First-principles data

Calculations on one impact of a neutral 50 eV Ar atom on reconstructed bare β-Si3N4(0001) (0 K slab, normal-incidence trajectory whose line lies 0.67 Å from N 0.5 Å under the top and 1.64 Å from Si 0.9 Å under the top, taken at the projectile's force maximum) with PBEsol on r2SCAN geometries (remark: not checked against measurements; one trajectory, not a mean) yield a potential energy (relative to the slab at rest and the projectile far away) of 9.05 eV.
Calculations on one impact of a neutral 25 eV He atom on fluorinated m-HfO2(-111) slab with F coverage of 18.3 nm⁻² (normal incidence, aim point 0.1 Å from the highest-lying Hf, line–atom distances 0.54 Å (F, 1.8 Å above top) and 0.10 Å (Hf, at top), 0 K slab, at the peak of the force on the projectile) with RPBE on r2SCAN geometries (remark: not checked against measurements; one trajectory, not a mean) yield a potential energy (relative to the slab at rest and the projectile far away) of 14.36 eV.